When Sr3Mg2In (space group P-3m1) is calculated with r2SCAN, the number of 5s electrons per indium atom in filled states is 1.7, the In 5s-band center vs. EF (occupied states) is -5.05 eV, the number of 5p electrons per indium atom in filled states is 3.5 and the In 5p-band center vs. EF (occupied states) is -1.01 eV.